First-principles data

- Ti12In2TlSn (P-6m2): GGA-PBE density of states within about 0.4 eV of the Fermi level 1.181 states/eV per atom
- ScTiN2 (P4mm): LAK density of states within about 0.4 eV of the Fermi level 0.282 states/eV per atom
- RuCoNi2Si8 (Cmmm, No. 65), under 12 GPa: SCAN density of states within about 0.4 eV of the Fermi level 0.212 states/eV per atom
- CaMg (Pm-3m, No. 221): GGA-PBE density of states within about 0.4 eV of the Fermi level 0.854 states/eV per atom, energy relative to the R-3m order -140.2 meV/atom
- alpha-Ti3AlC2, uniaxial strain ε = +3% along [0001]: WC density of states within about 0.4 eV of the Fermi level 0.347 states/eV per atom, energy relative to the unstrained cell 9.733 meV/atom, uniaxial stress, positive in tension 8.106 GPa
- Mg14SnSb (Amm2, No. 38), (001) plane strained biaxially by -0.8%: DFT-LDA density of states within about 0.4 eV of the Fermi level 0.412 states/eV per atom
- Pd3As (I-4, No. 82): DFT-LDA density of states within about 0.4 eV of the Fermi level 0.416 states/eV per atom
- CdMn5Se6 (C2/m, No. 12): WC (remark: not the ground state) density of states within about 0.4 eV of the Fermi level 0.533 states/eV per atom, spin polarisation near the Fermi level 2.93 %, largest spin moment on one atom 4.171 μB
- MnS2 (Pa-3, No. 205), treated as non-magnetic: GGA-PBEsol (remark: doubtful) density of states within about 0.4 eV of the Fermi level 1.244 states/eV per atom
- Ir4Ni4Ge3Si5 (Pm, No. 6): RPBE density of states within about 0.4 eV of the Fermi level 0.335 states/eV per atom
- TiNb4VN6 (P3m1): GGA-PBE density of states within about 0.4 eV of the Fermi level 0.539 states/eV per atom
- Nb5Si3 (P6_3/mcm, No. 193): GGA-PBEsol density of states within about 0.4 eV of the Fermi level 0.684 states/eV per atom
- Au2Bi2SnSb (Pmm2, No. 25): GGA-PBE density of states within about 0.4 eV of the Fermi level 0.368 states/eV per atom
- Ta3NbCr2N6 (Pm), spins alternating (001) planes: r²SCAN density of states within about 0.4 eV of the Fermi level 0.357 states/eV per atom, largest spin moment on one atom 2.188 μB
- ordered Ta0.5Nb0.5W (C2/m, No. 12), C2/m-ordered, unlike-pair fraction 44%: WC density of states within about 0.4 eV of the Fermi level 0.711 states/eV per atom
- Hf3VO8 (Pmmm, No. 47): GGA-PBE (remark: doubtful) density of states within about 0.4 eV of the Fermi level 0.212 states/eV per atom, spin polarisation near the Fermi level 99.57 %
- WIr3O8 (R-3, No. 148), (0001) plane strained biaxially by +1.2%: GGA-PBE density of states within about 0.4 eV of the Fermi level 0.302 states/eV per atom
- Zr5TiN6 (C2/m, No. 12), uniaxial strain ε = +3% along [001]: DFT-LDA density of states within about 0.4 eV of the Fermi level 0.349 states/eV per atom, energy relative to the unstrained cell 11.48 meV/atom, uniaxial stress, positive in tension 11.04 GPa
- FeCu3Co4Mn4Ni4 (I4mm, No. 107), under 5 GPa: GGA-PBE density of states within about 0.4 eV of the Fermi level 0.923 states/eV per atom, spin polarisation near the Fermi level 8.54 %, largest spin moment on one atom 2.782 μB
- CuSeS (Pca2_1, No. 29), +3% biaxial strain in (001), no Poisson relaxation: GGA-PBE density of states within about 0.4 eV of the Fermi level 0.586 states/eV per atom, energy relative to the unstrained cell 13.42 meV/atom, mean in-plane stress, positive in tension 3.653 GPa
- CoIn3 (P4_2/mnm, No. 136), (001) plane strained biaxially by +1.5%: AM05 density of states within about 0.4 eV of the Fermi level 0.453 states/eV per atom
- ScNi6AsP3 (P-6m2, No. 187): rev-vdW-DF2 density of states within about 0.4 eV of the Fermi level 0.548 states/eV per atom
- HfZr2NbS8 (Pmm2, No. 25): SCAN density of states within about 0.4 eV of the Fermi level 0.200 states/eV per atom
- WTa3Se4Te4 (P3m1, No. 156): LAK (remark: doubtful) density of states within about 0.4 eV of the Fermi level 0.526 states/eV per atom
- Ta6VSiC4 (P-6m2): GGA-PBEsol density of states within about 0.4 eV of the Fermi level 0.581 states/eV per atom, spin polarisation near the Fermi level 0.92 %, largest spin moment on one atom 1.003 μB
- TaNbW2Se8 (Pmm2), -3.6% biaxial strain in the (010) plane, other dimensions held: GFN1-xTB (tight binding) density of states within about 0.4 eV of the Fermi level 0.524 states/eV per atom, energy relative to the unstrained cell 26.50 meV/atom, mean in-plane stress, positive in tension -6.530 GPa
- HfZr2N3 (Cm, No. 8), uniaxial strain ε = +1.2% along [001]: r²SCAN density of states within about 0.4 eV of the Fermi level 0.248 states/eV per atom, energy relative to the unstrained cell 1.698 meV/atom, uniaxial stress, positive in tension 3.853 GPa
- NbMo3Se8 (Pmm2, No. 25), (001) plane strained biaxially by -1.5%: LAK (remark: doubtful) density of states within about 0.4 eV of the Fermi level 0.247 states/eV per atom
- ordered Ta0.5Nb0.5N (P-6, No. 174), uniaxial strain ε = +2% along [0001]: PBE+rVV10L density of states within about 0.4 eV of the Fermi level 0.133 states/eV per atom
- TiC (Immm), on the lattice of TiB: PW91 density of states within about 0.4 eV of the Fermi level 0.170 states/eV per atom
- TiTaNb4N6 (P3m1, No. 156): GGA-PBE density of states within about 0.4 eV of the Fermi level 0.477 states/eV per atom
- Ti6AlSiC4 (P-6m2, No. 187): DFT-LDA (remark: doubtful: the average over energy may be far from the value at the Fermi level itself, and can even change the other way) density of states within about 0.4 eV of the Fermi level 0.320 states/eV per atom